First-principles data

At the r²SCAN on HSE06 geometries level, the sodium–vacancy complex (NaMg–VO) in MgO (Fm-3m, no. 225) (0 charge state, total spin 1/2, approximate point group C_4v) shows a net spin on all the Mg atoms of 0.66 electrons, a net spin on all the Na atoms of 0.10 electrons and a net spin on all the O atoms of 0.24 electrons.

At the r²SCAN on HSE06 geometries level, the magnesium–silicon complex (MgZr–SiZr) in monoclinic ZrO2 (P2_1/c, no. 14) (spin-1/2 center with charge -1 and roughly C1 symmetry) (remark: this charge is never the stable one) shows a net spin on all the Mg atoms of 0.00 electrons, a net spin on all the O atoms of 1.03 electrons, a net spin on all the Si atoms of 0.00 electrons and a net spin on all the Zr atoms of -0.04 electrons.